Calculated properties

r2SCAN predicts that CaPtGa6 (#123) has a density of states within about 0.2 eV of the Fermi energy of 0.261 states/eV per atom.
r2SCAN gives Ta2RuCo3 (#166) a density of states within about 0.2 eV of the Fermi energy of 1.422 states/eV per atom.
PBEsol predicts that Cs2PbSi (#63) has a density of states within about 0.2 eV of the Fermi energy of 0.726 states/eV per atom.
PBEsol predicts that CsCl-type YbIn (remark: doubtful) has a density of states within about 0.2 eV of the Fermi energy of 0.438 states/eV per atom.
mBEEF predicts that Cu2Te (#63) has a density of states within about 0.2 eV of the Fermi energy of 0.409 states/eV per atom.
LDA gives Ta5Mo (#65) a density of states within about 0.2 eV of the Fermi energy of 1.149 states/eV per atom.
HSE06 gives GaSnBi (#107) a density of states within about 0.2 eV of the Fermi energy of 0.388 states/eV per atom and a mean Fermi speed of 13.25 10⁵ m/s.
TPSS gives SnSbSe2 (#11) a density of states within about 0.2 eV of the Fermi energy of 0.191 states/eV per atom.